BiSbTe3, two-dimensional crystal / GGA-PBE / electron affinity χ 4.42 eV
BiSbSe3 (space group R3m), sheet, 1 layer / DFT-LDA / electron affinity χ 5.00 eV